Computed values

HSEsol gives double perovskite Sr2AlTaO6 a calculated largest Eg near the Fermi energy of 5.224 eV and a calculated gap between the highest occupied and lowest unoccupied levels of 5.224 eV.
r2SCAN+rVV10 gives a 2D form of monoclinic ordered MoSe0.5Te1.5 (Cm) (3 ML) a cleavage energy Ecl of 0.39 J m-2.
HSE12 predicts that a (10-11) slab of rhombohedral KCaBr3 (R-3) (12.5 Å thick) has an electron affinity of 1.63 eV.
r2SCAN+SOC predicts that a (11-20) slab of hexagonal Nb4GeC2Sb (P-6m2) (6.5 Å thick) (remark: doubtful) has a DOS within ~0.2 eV of EF of 0.518 states/eV per atom.
PBEsol+D3(BJ) predicts that a Sn_{Tl} center in tetragonal Cu2TlInS4 (I-4) (site fraction 1/4) (remark: doubtful) has a total spin moment per cell of 0.391 μ_B and a maximum spin magnetic moment on a single atom of 0.047 μ_B.
PBEsol+SOC predicts that a (001) slab of monoclinic GdRuO4 (P21/c) (3.6 Å thick) (remark: not the ground state) has an electron affinity of 4.42 eV.
DFT (r2SCAN) gives a Mg_{Li} center in cubic Rb2LiCdF6 (Fm-3m) (site fraction 1/4) a length of lattice vector a of 8.416 Å, a mean dopant–neighbour distance over the 6 closest atoms of 1.984 Å and a relative change in volume per atom of 0.741 %.
hybrid DFT (HSE06) gives a (110) slab of tetragonal Ru4FeGa5 (P4/mmm) (8.4 Å thick) (remark: doubtful: it includes the strain energy of another functional's geometry) a surface energy σ of 1.63 J m-2.
DFT (PBEsol) gives orthorhombic CuGaO2 (Cmcm) a calculated electronic band gap of 0.95 eV. In experiments on CuGaO2 (delafossite), the optical gap is 3.6 eV (direct absorption edge).
HISS predicts that a (100) slab of tetragonal FeCo2Pt (I-4m2) (5.4 Å thick) has a DOS within ~0.2 eV of EF of 0.252 states/eV per atom, a spin polarization ratio near the Fermi energy of -6.11 % and a maximum spin magnetic moment on a single atom of 3.541 μ_B.
HISS predicts that the (11-20) surface of SrCaAu2Ga2 (P-3m1) (9.1 Å film) has a calculated electronic band gap of 0.00 eV.
hybrid DFT (HSE06) predicts that the (100) surface of Ba2AgSbO6 (I4/m) (5.6 Å film) has an electron affinity of 4.82 eV.
WC predicts that a (100) film of Au8Ag3 (about 13 Å thick ({510} on the underlying cubic axes), with Pt for the outermost Au) has a vacuum work function of 4.95 eV.
SCAN predicts that orthorhombic Sc5Co2Te (Fmmm) has a DOS within ~0.4 eV of EF of 0.887 states/eV per atom.
DFT (LDA) predicts that a neutral As vacancy (site 4 of 6) in Al7PAs6 (R3m) (42-atom cell, from the pure elements) (remark: doubtful: it includes the strain energy of another functional's geometry) has a formation energy of 4.27 eV.
hybrid DFT (HSE06) gives a (100) slab of monoclinic Ga4AlN3P2 (C2) (11.5 Å thick) (remark: doubtful: it includes the strain energy of another functional's geometry) a surface energy σ of 2.08 J m-2.
DFT (PBEsol) predicts that a (001) slab of tetragonal EuVO4 (I41/a) (11.3 Å thick) has a surface energy σ of 0.66 J m-2.
DFT (PBEsol) predicts that La2CuAl6Si4 (R-3m) has a DOS within ~0.4 eV of EF of 0.304 states/eV per atom.
HSE12 predicts that a neutral V_{Cl} center in orthorhombic KLiCu2Cl4 (I222) (32-atom supercell) has a calculated largest Eg near the Fermi energy of 1.858 eV, a calculated gap between the highest occupied and lowest unoccupied levels of 1.524 eV and a total spin moment per cell of 1 μ_B.
hybrid DFT (HSE06) gives a (001) slab of rock salt KBr (16.4 Å thick) a surface energy σ of 0.11 J m-2.
r2SCAN+rVV10 gives monoclinic Sc2Nb2Fe2Si3Ge (Cm) a ΔHf of -0.54 eV/atom.
r2SCAN+SOC gives Ti substituting for Sc (11-fold site) in Sc4Pt2Zn (R-3m) (1 in 16) a DOS within ~0.4 eV of EF of 0.652 states/eV per atom.
BLYP+D3 gives P substituting for Te (site 3 of 3) in In4Ga2Te3Se3 (P3m1) (1 in 9) (remark: doubtful: it includes the strain energy of another functional's geometry) a ΔE_sub of 0.89 eV.
hybrid DFT (HSE06) predicts that a neutral V_{O} center (site 6 of 8) in monoclinic Mg2CdZnO4 (Pm) (64-atom supercell) has a calculated largest Eg near the Fermi energy of 1.884 eV and a calculated gap between the highest occupied and lowest unoccupied levels of 1.884 eV.